Task: estimate the r2SCAN+U result for Mg<sub>6</sub>FeO<sub>8</sub> [Fm-3m, #225].
Answer: elastic stiffness C11 280 GPa, elastic stiffness C12 89.7 GPa and elastic stiffness C44 125 GPa

Q: What does r2SCAN give for Ni<sub>6</sub>Rh<sub>5</sub>Pt [Immm, #71]?
A: The net magnetization is 0.81 T and the spin polarization at the Fermi level is -56 %.

Q: What does r2SCAN+U+rVV10 give for triclinic CoSeO₄·5H₂O [P-1]?
A: The hole effective mass at 30° from the c* axis is 14 m_0, the effective mass of holes at 13° to the a-axis is 26 m_0 and the hole effective mass at 38° from the b axis is 47 m_0.

Q: What does r2SCAN give for Y<sub>3</sub>Ni<sub>7</sub>Ge<sub>4</sub> [C2/m, #12]?
A: The ρλ figure of merit along the worst transport axis is 28.6 ×10⁻¹⁶ Ω m².